First-principles data

DD-RSH-CAM gives Na_Mg in MgO (magnesia) (remark: a lower state may be missing; a further charge may be stable; this method missed its lab check) a minimum stable charge state of -1 e.

DD-RSH-CAM gives As_i in c-boron nitride (remark: a lower state may be missing; the guest may have taken a host atom's site; this method missed its lab check) a minimum stable charge state of -1 e.

HSE gives Rh_W in 2H-tungsten diselenide (remark: a charge may not be stable) a minimum stable charge state of -2 e.